## TaPt in Pmma
optB88-vdW results
formation energy per atom: -0.66 eV/atom

## CaLaAlSn in Amm2
r2SCAN results
volume: 30.3 Å³/atom

## ordered KZr$_{0.5}$Ti$_{0.5}$O$_{3}$ in Cm, +1.6% [100] uniaxial strain
r2SCAN+rVV10 results
electron effective mass m*: 1.63 m_0

## OsPt$_{6}$Ni in P4/mmm
MS0 results
average DOS within approximately ±0.2 eV of the Fermi level: 1.050 states/eV per atom
spin polarization near E$_{F}$: -6.14 %
highest spin moment of any atom: 0.980 Bohr magnetons